DFT results

Compound & Space group & Case & Method & Result \\
\hline
LaGaTeO6 & P-31c & - & r²SCAN & electronic permittivity by r2SCAN 3.66 \\
Cd₄Te₂SeS & I4̄2m & interstitial Mg atom & the study of a defect (r²SCAN+rVV10, against HSE06's band edges) & defect's formation energy in mid-gap, under the growth that favours it 1.02 eV; interstitial's formation energy in mid-gap, from its element -0.80 eV \\